amorphous Ga-Zn oxide (Ga:Zn = 1:2), H atom (of a hydroxyl; nearest O at 0.968 and 2.24 Å; its O has Zn at 2.05 Å (which has 3 O), Zn at 2.08 Å (5 O), Zn at 2.16 Å (5 O)) at interstitial H (charge -1; as a hydroxyl; nearest metals Zn at 2.2 Å, Zn at 2.4 Å, Zn at 2.4 Å, Zn at 2.4 Å and Zn at 2.7 Å) by r²SCAN (remark: such values missed their lab check, which had only other elements; a learned potential made the glass; metals trap two of the electrons, and in HSE06 such forms are almost never as stable as charge +1; includes a lasting rearrangement of the glass) -> quadrupole coupling C_Q of ²H 0.302 MHz, field-gradient asymmetry η 0.01
amorphous In-Ga-O with In:Ga = 2:1, H atom (neighbours In at 1.89 Å (which has 5 O), In at 2.29 Å (5 O); nearest O at 2.45 and 2.60 Å) at interstitial H (charge -1; as H on metal; nearest metals In at 1.9 Å, In at 2.3 Å, Ga at 3.0 Å, Ga at 3.1 Å and In at 3.2 Å) by LAK on r2SCAN geometries (remark: such values missed their lab check, which had only other elements; a learned potential made the glass; usually not the lowest form at this charge) -> quadrupole coupling C_Q of ²H 0.047 MHz, field-gradient asymmetry η 0.12
amorphous In-Zn-O with In:Zn = 1:2, H atom (neighbours Zn at 1.57 Å (which has 3 O), In at 1.91 Å (6 O), Zn at 2.12 Å (4 O); nearest O at 2.28 and 2.47 Å) at interstitial H (charge -1; as H on metal; nearest metals Zn at 1.6 Å, In at 1.9 Å, Zn at 2.1 Å, Zn at 2.6 Å and Zn at 3.2 Å) by LAK on r2SCAN geometries (remark: such values missed their lab check, which had only other elements; a learned potential made the glass; usually not the lowest form at this charge) -> quadrupole coupling C_Q of ²H 0.087 MHz, field-gradient asymmetry η 0.19
amorphous Ga-Zn-O with Ga:Zn = 1:1, H atom (of a hydroxyl; nearest O at 0.970 and 2.19 Å; its O has Zn at 1.89 Å (which has 4 O), Zn at 1.98 Å (4 O)) at interstitial H (charge -1; as a hydroxyl; nearest metals Zn at 2.4 Å, Zn at 2.4 Å, Zn at 2.6 Å, Zn at 2.7 Å and Zn at 3.2 Å) by LAK on r2SCAN geometries (remark: such values missed their lab check, which had only other elements; a learned potential made the glass; metals trap two of the electrons; includes a lasting rearrangement of the glass) -> quadrupole coupling C_Q of ²H 0.286 MHz, field-gradient asymmetry η 0.04
amorphous In-Ga-O with In:Ga = 1:5, H atom (neighbours Ga at 1.62 Å (which has 3 O), In at 2.02 Å (4 O); nearest O at 2.61 and 2.65 Å) at interstitial H (charge -1; as H on metal; nearest metals Ga at 1.6 Å, In at 2.0 Å, In at 3.3 Å, Ga at 3.4 Å and Ga at 3.5 Å) by r²SCAN (remark: such values missed their lab check, which had only other elements; a learned potential made the glass; usually not the lowest form at this charge) -> quadrupole coupling C_Q of ²H 0.072 MHz, field-gradient asymmetry η 0.29
amorphous In-Zn-O with In:Zn = 1:5, H atom (neighbours Zn at 1.71 Å (which has 3 O), Zn at 1.80 Å (2 O), Zn at 1.86 Å (3 O); nearest O at 2.71 and 2.73 Å) at an O vacancy holding two H (charge 0; as two H on metals; the missing O was bonded to 4 Zn; nearest metals Zn at 1.7 Å, Zn at 2.0 Å, Zn at 2.1 Å, Zn at 2.6 Å and In at 3.1 Å) by r²SCAN (remark: such values missed their lab check, which had only other elements; a learned potential made the glass) -> quadrupole coupling C_Q of ²H -0.041 MHz, field-gradient asymmetry η 0.71